Calculated properties

According to optB88-vdW//rev-vdW-DF2, AlH(CH<sub>3</sub>)Cl* on Al-terminated Al<sub>3</sub>Ta(110) (remark: the same calculation in rev-vdW-DF2 missed its lab check on binding energies) has a harmonic free energy of adsorption at 10 Pa (200 °C) of -0.62 eV, a harmonic free energy of adsorption at 10 Pa (300 °C) of -0.34 eV and a harmonic free energy of adsorption at 10 Pa (400 °C) of -0.08 eV.

According to r2SCAN with HSE06 band edges, interstitial K in HfO2 in Pca21 (with the pure elements as reservoirs) (remark: a lower state may be missing; not checked against measurements) has a formation energy with Fermi level in mid gap of 6.05 eV and a most stable charge with Fermi level in mid gap of 1 e.

At the HSE06 on r2SCAN geometries level, an O atom (bonded to 2 Ga and 1 Zn; 3.34 Å from the defect) at an O vacancy (charge 0; the missing O was bonded to 2 Ga and 1 Zn; nearest metals Ga at 1.5 Å, Ga at 1.7 Å, Zn at 2.2 Å, Ga at 3.2 Å and Ga at 3.3 Å) in amorphous Ga-Zn mixed oxide with a molar Ga-to-Zn ratio of 2:1 (remark: such values missed their lab check; a learned potential made the glass; the sign means little, as η is near 1) shows a quadrupole coupling C_Q of ¹⁷O of 3.59 MHz.

According to HSE06 on r2SCAN+rVV10 geometries, polar orthorhombic (Pca21) ZrO2 with Y on 6.25% of the cation sites and compensating vacancies on 1.56% of the O sites, with the dopants filling adjacent cation planes in turn, normal to the polar phase's c axis (stress-free, Zr30Y2O63 cell, lowest unconstrained path found for polarization reversal in 32 formula units) (remark: not checked against measurements) has a switching barrier of 16.8 meV per formula unit.

At the transition-state theory on HSE06-D3(BJ)//r2SCAN+rVV10 level, the etch step Cl2(g) → Cl (held as an anion, near the surface but with no covalent bond to it) + Cl (on 1 Se) (Cl2 breaking its Cl-Cl bond) on monolayer MoSe2 (1.51 nm² cell) (remark: not checked against measurements) shows a log10 of the rate of crossing the barrier in s⁻¹ (from the gas at 1 Torr, per free site, 25 °C) of -13.0, a log10 of the rate of crossing the barrier in s⁻¹ (from the gas at 1 Torr, per free site, 250 °C) of -6.3, a log10 of the rate of crossing the barrier in s⁻¹ (from the gas at 1 Torr, per free site, 600 °C) of -2.5, a log10 of the rate constant of crossing the barrier in s⁻¹ (from the adsorbed state, 25 °C) of -8.3, a log10 of the rate constant of crossing the barrier in s⁻¹ (from the adsorbed state, 250 °C) of 0.6 and a log10 of the rate constant of crossing the barrier in s⁻¹ (from the adsorbed state, 600 °C) of 5.3.

According to r2SCAN+rVV10, wurtzite-type AlN with indium substituted on 8.33% and lanthanum on 8.33% of the cation sites (stress-free, one quasi-random Al40In4La4N48 cell) has a mean Born effective charge of N (perpendicular to c) of -2.70 e and a mean Born effective charge of N (along c) of -2.83 e.

According to HSE06 on r2SCAN geometries, an H atom (neighbours Ga at 1.60 Å (which has 4 O), Ga at 1.81 Å (3 O); nearest O at 2.38 and 2.58 Å; H at 2.22 Å) at an O vacancy holding two H (charge 0; as two H on metals; the missing O was bonded to 3 Ga; nearest metals Ga at 1.6 Å, Ga at 1.8 Å, Ga at 2.7 Å, Ga at 2.8 Å and Ga at 3.4 Å) in non-crystalline Ga<sub>2</sub>O<sub>3</sub> (remark: such values missed their lab check, which had only other elements; a learned potential made the glass) has a quadrupole coupling C_Q of ²H of 0.091 MHz and a field-gradient asymmetry η of 0.13.

At the ωB97X-D3(BJ) level, gaseous As(CF3)3⁻ (doublet, anion of: tris(trifluoromethyl)arsine) shows a shortest As-C distance (center to ligand) of 2.012 Å, a longest As-C distance (center to ligand) of 2.173 Å, a smallest C-As-C angle of 88 degrees and a largest C-As-C angle of 144 degrees.

At the r2SCAN+rVV10 level, an unsupported 7-cation-layer slab model of the rutile (P42/mnm) TiO<sub>2</sub> (101) surface (bare) (remark: not checked against measurements; the k-mesh can miss a band edge) shows an electron affinity (from the bulk band edge, mean of both faces) of 4.69 eV.

At the HSE06 ΔSCF level, the mean line of the regular Ga atoms inside the GaN in a stack of pseudomorphic Al<sub>0.5</sub>Ga<sub>0.5</sub>N layer on a GaN(0001) substrate (remark: one small model of the interface; the alloy is an ordered stand-in) shows a difference of the Ga 2p binding energy from that of gaseous GaCl3 (the solid's counted from the valence band maximum of GaN, and the gas's from the vacuum level) of -11.12 eV.

At the PBEsol level, tetragonal LaNiAsO in P4/nmm (r2SCAN structure) shows a product ρλ of resistivity and mean free path (constant mean free path, along a) of 11.4 ×10⁻¹⁶ Ω m², a product ρλ of resistivity and mean free path (constant mean free path, along c) of 1450 ×10⁻¹⁶ Ω m² and a product ρλ of resistivity and mean free path (constant mean free path, from the conductivity's mean over directions) of 17.0 ×10⁻¹⁶ Ω m².

According to DD-RSH-CAM, Co on C's site in C in Fd-3m (remark: less sure for a partly filled d or f shell; this method missed its lab check) has a transition level above valence band (+1/0) of 1.82 eV, a transition level below conduction band (+1/0) of 3.73 eV, a transition level above valence band (0/-1) of 3.06 eV, a transition level below conduction band (0/-1) of 2.49 eV, a transition level above valence band (-1/-2) of 4.28 eV and a transition level below conduction band (-1/-2) of 1.28 eV.

According to HSE06 on r2SCAN+rVV10 geometries, the ferroelectric orthorhombic phase of HfO<sub>2</sub> with 12.5% Ce on cation sites, the dopants filling neighbouring cation layers perpendicular to [100] one after another (stress-free, Hf28Ce4O64 cell, uniform polarization reversal through the tetragonal structure) (remark: the tetragonal structure is no minimum here, so the path may pass by others) has a calculated band gap (at the transition state) of 4.0 eV.

According to HSE06 ΔSCF on r2SCAN geometries, an In atom (neighbours O at 2.07, 2.07, 2.13, 2.18 and 2.20 Å; nearest metal Zn at 3.08 Å) in amorphous In-Ga-Zn oxide (In:Ga:Zn = 2:1:2) (defect-free, quenched sample 4) (remark: not checked against measurements; a learned potential made the glass) has a core-level In 3d binding-energy shift (relative to its element's mean in the defect-free film) of 0.21 eV.

At the harmonic transition-state theory on r2SCAN+rVV10//rev-vdW-DF2 level, splitting of chemisorbed AlH(CH<sub>3</sub>)<sub>2</sub>F into adsorbed AlH(CH<sub>3</sub>)<sub>2</sub> and a fluorine adatom on Al-terminated RuAl(100) (remark: the same calculation in rev-vdW-DF2 missed its lab check on barriers) shows a log10 of the forward rate constant in s⁻¹ (200 °C) of 5.9, a log10 of the forward rate constant in s⁻¹ (300 °C) of 7.1, a log10 of the forward rate constant in s⁻¹ (400 °C) of 8.0 and a log10 of the backward rate constant in s⁻¹ (300 °C, per site at unit coverages) of 10.2.

According to transition-state theory with Eckart tunneling on PW6B95-D3(BJ)//ωB97X-D3(BJ), the gas-phase silylation Cu(P(CH3)3)(acac) + SiH4 → Cu(P(CH3)3)(SiH3) + Hacac (Hacac: acetylacetone (enol), acac: acetylacetonate) (remark: not checked against measurements) has a log10 of the rate constant in cm³ molecule⁻¹ s⁻¹ (100 °C, high-pressure limit) of -28.6, a log10 of the rate constant in cm³ molecule⁻¹ s⁻¹ (200 °C, high-pressure limit) of -25.5, a log10 of the rate constant in cm³ molecule⁻¹ s⁻¹ (300 °C, high-pressure limit) of -23.4 and a log10 of the rate constant in cm³ molecule⁻¹ s⁻¹ (400 °C, high-pressure limit) of -21.8.